With LDA, we obtain for hexagonal ZrMo2N3 (P6_322) (-1.2% biaxial strain in the (11-20) plane) a volume of 10 Å³ per atom.